Simulation summary

optB86b-vdW gives TaWSe2Te2 (space group #156) a density of states within about 0.2 eV of the Fermi level of 0.512 states/eV per atom. PET-MAD-S 1.6+D3(BJ) (machine-learned potential) predicts that Na2LiSb (space group #194) has a bulk modulus of 24 GPa. r²SCAN+rVV10 predicts that RbBiSeTe (space group #160) has a formation energy of -0.82 eV per atom. HSE predicts that Ca2Co2BSi (space group #71) ((100) biaxial strain, ε = -1%) (remark: without LO-TO splitting) has a highest zone-center phonon frequency of 839 cm⁻¹. MACE-MPA-0 (machine-learned potential) gives BaAuGe3 (space group #107) an elastic constant C44 of 28.47 GPa, a Poisson's ratio (Hill average) of 0.331, a longitudinal speed of sound in a polycrystal of 3.456 km/s, a transverse speed of sound in a polycrystal of 1.736 km/s and an elastic Debye temperature of 201.7 K. GGA-PBEsol gives Rb2NaAlF6 (space group #164) (remark: doubtful) a hole mass (harmonic mean over directions) of 8.765 m_e. GGA-PBEsol gives YZrIn (space group #194) a lowest optical phonon at the zone centre (negative if imaginary) of -66.86 cm⁻¹. DFT-LDA gives Sr2Li2SiGe (space group #99) a lowest optical phonon at the zone centre (negative if imaginary) of 96.28 cm⁻¹.